MACE-MPA-0 (machine-learned potential) gives barium carbide (Ba3C) [Cmme, #67] (remark: doubtful: it relaxed to a cell whose proportions differ from the given one's by over 8%) a formation energy per atom of 0.50 eV/atom.
PET-MAD-S 1.6 (machine-learned potential) predicts that CdSiP2 [I-42d] has a formation energy per atom of -0.28 eV/atom. In experiments on it, the formation enthalpy is -108.8 kJ/mol.